Simulation summary

mBEEF gives ordered Ge0.5Si0.5C [P-4m2] a computed band-gap energy of 1.93 eV.
vdW-DF3-opt1 gives La6Cu2SiGeSe14 [P3] a computed band-gap energy of 1.31 eV.
HSE gives Lu2Ni2Te [P-6m2] a computed band-gap energy of 0.00 eV.
HSE gives C2 Ga1 Ge1 V4 [P-6m2] a computed band-gap energy of 0.00 eV.
DSH predicts that Ba3 Cd1 O4 [Cmmm] (same cell size and shape as Ba3SrO4) has a computed band-gap energy of 3.58 eV.
HSE predicts that Ag1 Sc2 Zn1 [P4/mmm] has a computed band-gap energy of 0.00 eV.
r²SCAN gives Hf1 S1 Se1 [P3m1] (+1% (0001) biaxial strain) a computed band-gap energy of 0.84 eV.
r2SCAN+rVV10 gives ordered Ca0.8Ba0.2Te [I4/mmm] a computed band-gap energy of 1.76 eV.
HSE predicts that Bi1 La1 O4 [I4_1/a] (same cell size and shape as LaSbO4) has a computed band-gap energy of 2.82 eV.
LDA gives Pt2BrCl5I2 [Cm] (remark: doubtful: the gap is so narrow that the bands may be crossed or inverted) a computed band-gap energy of 0.09 eV.
LDA predicts that K2 Pt1 Se2 [Cmc2_1] has a computed band-gap energy of 0.93 eV.
HSE gives H1 Sc1 Te1 [P-6m2] a computed band-gap energy of 1.17 eV.